Cd4Se3S (P-43m) by PBEsol+D3 -> alloy formation enthalpy from the F-43m parent compounds CdS and CdSe 3.631 meV atom⁻¹